crystal; system; functional; remark; result
amorphous In-Ga-Zn oxide (In:Ga:Zn = 1:3:2); O atom (bonded to 1 In, 2 Ga and 1 Zn at 1.93 to 2.21 Å), defect-free, quenched sample 3; r2SCAN; "such values missed their lab check; a learned potential made the glass; the sign means little, as η is near 1"; "quadrupole coupling C_Q of ¹⁷O -2.70 MHz; field-gradient asymmetry η 0.95"
amorphous 1:1:2 indium-gallium-zinc oxide; O atom (bonded to 2 Ga and 1 Zn at 1.84 to 1.97 Å) (the lower in coupling of 2 such), defect-free, melt-quenched sample 5; r2SCAN; "such values missed their lab check; a learned potential made the glass"; "quadrupole coupling C_Q of ¹⁷O 4.11 MHz; field-gradient asymmetry η 0.46"
low-density amorphous InGaZnO4 (5.24 g/cm³); O atom (bonded to 2 In and 1 Ga at 1.83 to 2.11 Å), defect-free, melt-quenched sample 1; r2SCAN; "such values missed their lab check; a learned potential made the glass"; "quadrupole coupling C_Q of ¹⁷O 5.94 MHz; field-gradient asymmetry η 0.14"
amorphous 1:2:1 indium-gallium-zinc oxide; "O atom (bonded to 1 In, 2 Ga and 1 Zn; 2.94 Å from the defect) at interstitial H (charge -1; as H on metal; nearest metals Ga at 1.6 Å, Ga at 2.4 Å, Ga at 2.7 Å, Ga at 2.8 Å and Zn at 3.4 Å)"; r2SCAN; "such values missed their lab check; a learned potential made the glass; usually not the lowest form at this charge"; "quadrupole coupling C_Q of ¹⁷O 1.81 MHz; field-gradient asymmetry η 0.44"
amorphous Ga-Zn oxide (Ga:Zn = 5:1); "O atom (bonded to 2 Ga and 1 Zn; 2.93 Å from the defect) at interstitial H (charge -1; as H on metal; nearest metals Ga at 1.6 Å, Ga at 2.5 Å, Ga at 2.8 Å, Ga at 3.0 Å and Ga at 3.3 Å)"; HSE06 on r2SCAN geometries; "such values missed their lab check; a learned potential made the glass; usually not the lowest form at this charge"; quadrupole coupling C_Q of ¹⁷O 4.25 MHz
amorphous 5:1:3 indium-gallium-zinc oxide; "O atom (bonded to 1 In, 1 Ga and 2 Zn; to 1 Ga and 2 Zn without the defect; 2.37 Å from the defect) at an O vacancy holding two H (charge 0; as two H on metals; the missing O was bonded to 3 In and 1 Ga; nearest metals Ga at 1.9 Å, In at 2.3 Å, In at 2.3 Å, In at 2.4 Å and In at 3.5 Å)"; LAK on r2SCAN geometries; "such values missed their lab check; a learned potential made the glass"; quadrupole coupling C_Q of ¹⁷O -2.92 MHz
amorphous In-Ga mixed oxide with a molar In-to-Ga ratio of 2:1; "O atom (bonded to 3 In and 1 Ga; 3.59 Å from the defect) at an O vacancy (charge +2; the missing O was bonded to 1 In and 2 Ga; nearest metals Ga at 2.3 Å, Ga at 2.4 Å, In at 2.4 Å, Ga at 3.1 Å and Ga at 3.1 Å)"; HSE06 on r2SCAN geometries; "such values missed their lab check; a learned potential made the glass; the structure isn't a minimum in HSE06; includes a lasting rearrangement of the glass"; quadrupole coupling C_Q of ¹⁷O 3.16 MHz
amorphous 2:3:1 indium-gallium-zinc oxide; "O atom (bonded to 1 In and 2 Ga; 2.53 Å from the defect) at interstitial H (charge -1; as a hydroxyl; nearest metals Ga at 2.5 Å, Ga at 2.6 Å, Ga at 2.6 Å, In at 2.9 Å and In at 2.9 Å)"; r2SCAN; "such values missed their lab check; a learned potential made the glass; it may ionize in a larger cell; metals trap two of the electrons, and in HSE06 such forms are almost never as stable as charge +1"; "quadrupole coupling C_Q of ¹⁷O 4.76 MHz; field-gradient asymmetry η 0.70"
amorphous 2:1:1 indium-gallium-zinc oxide; O atom (bonded to 3 Ga at 1.86 to 1.97 Å), defect-free, melt-quenched sample 2; HSE06 on r2SCAN geometries; "such values missed their lab check; a learned potential made the glass"; quadrupole coupling C_Q of ¹⁷O 5.09 MHz
amorphous 10:1:1 indium-gallium-zinc oxide; "O atom (bonded to 3 In and 1 Zn; 2.78 Å from the defect) at an O vacancy (charge 0; the missing O was bonded to 2 In and 1 Ga; nearest metals In at 1.7 Å, In at 1.8 Å, Ga at 2.2 Å, In at 3.6 Å and Zn at 3.8 Å)"; LAK on r2SCAN geometries; "such values missed their lab check; a learned potential made the glass; it may ionize in a larger cell"; quadrupole coupling C_Q of ¹⁷O 1.70 MHz
amorphous 1:1:4 indium-gallium-zinc oxide; "O atom (of a hydroxyl; neighbours Zn at 1.96 Å (which has 4 O), Zn at 1.99 Å (5 O), In at 2.21 Å (4 O); H at 0.979 Å; 0.98 Å from the defect) at interstitial H (charge -1; as a hydroxyl; nearest metals Zn at 2.4 Å, Zn at 2.6 Å, Zn at 2.6 Å, Ga at 2.7 Å and In at 2.7 Å)"; HSE06 on r2SCAN geometries; "such values missed their lab check; a learned potential made the glass; the structure isn't a minimum in HSE06; it may ionize in a larger cell; metals trap two of the electrons, and in HSE06 such forms are almost never as stable as charge +1"; "quadrupole coupling C_Q of ¹⁷O -5.13 MHz; field-gradient asymmetry η 0.12"
amorphous 3:1:1 indium-gallium-zinc oxide; "O atom (bonded to 1 In and 3 Zn; 3.84 Å from the defect) at interstitial H (charge -1; as a hydroxyl; nearest metals Zn at 2.3 Å, Zn at 2.4 Å, Ga at 2.5 Å, Ga at 2.6 Å and In at 2.6 Å)"; LAK on r2SCAN geometries; "such values missed their lab check; a learned potential made the glass; it may ionize in a larger cell; metals trap two of the electrons, and in HSE06 such forms are almost never as stable as charge +1"; quadrupole coupling C_Q of ¹⁷O 3.13 MHz